amorphous InGaZnO4, In atom (with a share of the trapped electrons; neighbours O at 2.05, 2.22, 2.31, 2.32 and 2.47 Å; nearest metal In at 2.84 Å; 2.14 Å from the defect) at an O vacancy (charge 0; the missing O was bonded to 3 In and 1 Zn; nearest metals In at 1.3 Å, In at 2.1 Å, Zn at 2.2 Å, In at 2.9 Å and Ga at 3.0 Å) by r2SCAN (remark: a learned potential made the glass) => additional s electron count in the atom's sphere compared with its defect-free value 0.09